Computed values

Within r2SCAN, polar orthorhombic ZrO2 (space group Pca2_1) with 3.12% of the cations replaced by Sc and 1.56% of the anions replaced by Cl (fully relaxed, single Zr31ScO63Cl SQS) (remark: not checked against measurements) is found to have a B_VRH of 194 GPa and a shear modulus (Voigt–Reuss–Hill average) of 103 GPa. Within r2SCAN+rVV10, P21/c-phase Hf0.5Zr0.5O2 with 12.5% of cation sites Gd, 6.25% of cation sites Ce and 3.12% of O sites vacant to compensate charge (fully relaxed, single Hf13Zr13Gd4Ce2O62 SQS) (remark: not checked against measurements) is found to have a B_VRH of 190 GPa and a shear modulus (Voigt–Reuss–Hill average) of 81 GPa. Within r2SCAN+rVV10, tetragonal (P42/nmc) Hf0.5Zr0.5O2 with Ge on 3.12% of the cation sites and uncompensated vacancies on 1.56% of the O sites (stress-free, one quasi-random Zr16Hf15GeO63 cell) (remark: not checked against measurements; the tetragonal cell is distorted, and is tetragonal only on average; the atoms moved further after the cell was relaxed, which leaves some stress) is found to have a B_VRH of 207 GPa and a shear modulus (Voigt–Reuss–Hill average) of 71 GPa. Within HSE06, polar orthorhombic (Pca21) HfO2 with Y on 6.25% of the cation sites and Ta on 6.25% of the cation sites (stress-free, one quasi-random Hf28Y2Ta2O64 cell) (remark: not checked against measurements) is found to have a B_VRH of 214 GPa and a shear modulus (Voigt–Reuss–Hill average) of 115 GPa. tetragonal P42/nmc HfO2 with Pb substituting 6.25% of the cation sites and charge-compensating vacancies on 3.12% of the O sites (fully relaxed, single Hf30Pb2O62 SQS) was studied in r2SCAN+rVV10 (remark: not checked against measurements; the tetragonal cell is distorted, and is tetragonal only on average), where its B_VRH equals 212 GPa and its shear modulus (Voigt–Reuss–Hill average) equals 81 GPa. tetragonal (P42/nmc) HfO2 co-doped with Al on 6.25% and Ti on 3.12% of the cation sites, with compensating vacancies on 1.56% of the O sites (fully relaxed, single Hf29Al2TiO63 SQS) was studied in r2SCAN+rVV10 (remark: not checked against measurements; the tetragonal cell is distorted, and is tetragonal only on average), where its B_VRH equals 213 GPa and its shear modulus (Voigt–Reuss–Hill average) equals 80 GPa. Within r2SCAN+rVV10, tetragonal (P42/nmc) ZrO2 co-doped with Ga on 3.12% and Sc on 3.12% of the cation sites, with compensating vacancies on 1.56% of the O sites (fully relaxed, single Zr30GaScO63 SQS) (remark: not checked against measurements) is found to have a B_VRH of 190 GPa and a shear modulus (Voigt–Reuss–Hill average) of 71 GPa. Within r2SCAN, polar orthorhombic (Pca2_1) Hf0.5Zr0.5O2, La on 3.12% of cation sites, Gd on 3.12% of cation sites, compensating O vacancies on 1.56% of O sites (fully relaxed, single Hf15Zr15LaGdO63 SQS) (remark: not checked against measurements) is found to have a B_VRH of 201 GPa and a shear modulus (Voigt–Reuss–Hill average) of 102 GPa.